r²SCAN gives CrCuTe4 (P2/m) (-3% biaxial strain in the (100) plane) a longest distance from Cu to its first shell of neighbours of 2.537 Å and a strain normal to the (100) plane of 1.945 %.
PET-OMat-S (machine-learned potential) gives Ti3Mo2Rh (P4/mmm, No. 123) an elastic constant C44 of 23.98 GPa, a Poisson's ratio (Hill average) of 0.407, a longitudinal speed of sound in a polycrystal of 5.300 km/s, a transverse speed of sound in a polycrystal of 2.100 km/s and an elastic Debye temperature of 284.2 K.
PBEsol gives CsLaIn2I6 (R3, No. 146) (ε_biax = +0.8% in the (0001) plane) an energy relative to the unstrained cell of 0.249 meV/atom and a mean in-plane stress, positive in tension of 0.104 GPa.
HISS gives Hf5S3Se5Te2 (P3m1) (+4.5% biaxial strain in the (0001) plane) a computed smallest direct gap of 1.345 eV.